wurtzite GaN [P6_3mc, hexagonal], P substitutional on N (P_N), charge +1, spin 1/2, about C1 symmetry, nucleus: Ga with 3 N at 1.91 to 1.93 Å and 1 P at 2.25 Å, 2.25 Å from the atom with the most spin by HSE06 hybrid DFT -> e²qQ/h for ⁶⁹Ga 23.2 MHz, ηQ 0.44, local spin population from Voronoi analysis 0.022 electrons, atomic s spin population ρs (PAW sphere) -0.004 electrons, p-orbital spin population in the atom's PAW sphere 0.012 electrons, d-orbital spin population in the atom's PAW sphere 0.011 electrons